Computed values

4L MoSe2 (AbA/BcB/AbA/BcB), sites labeled bottom to top, uppercase for anions, carriers induced equally by top and bottom gates, Fermi-Dirac occupations at 300 K, frozen geometry
functional: rev-vdW-DF2
remark: not checked against measurements
share of the doped holes in layer 1 from the bottom at p2D = 3×10¹³ cm⁻²: 0.17
share of the doped holes in layer 2 from the bottom at p2D = 3×10¹³ cm⁻²: 0.34
share of the doped holes in layer 3 from the bottom at p2D = 3×10¹³ cm⁻²: 0.30
share of the doped holes in layer 4 from the bottom at p2D = 3×10¹³ cm⁻²: 0.19
share of the doped holes in layer 1 from the bottom at p2D = 1×10¹³ cm⁻²: 0.12
share of the doped holes in layer 2 from the bottom at p2D = 1×10¹³ cm⁻²: 0.41